[DFT (LDA)] monoclinic NbTaO₂I₄ [Cm, monoclinic] (remark: doubtful: it includes the strain energy of another functional's geometry): energy relative to the composition-weighted average of TaOI₂ and NbOI₂ in their C2/m forms = -1.391 meV per atom